DFT results

bare a-InGaZnO₄, surface Zn atom (bonded to 3 O, and to F of the adsorbate; 1.7 Å below the adsorbate-free surface's top heavy atom) beside reacted CF2 (split into CF (on Ga and O) and F (on Ga and Zn)), θ = 0.86 nm⁻² | PBEsol ΔSCF on r²SCAN+rVV10 geometries (remark: its lab check passed, but had no case like this; one small patch, and a learned potential made the glass; other products may be lower) | core-level Zn 2p3/2 binding-energy shift (relative to the substrate's own line): 0.46 eV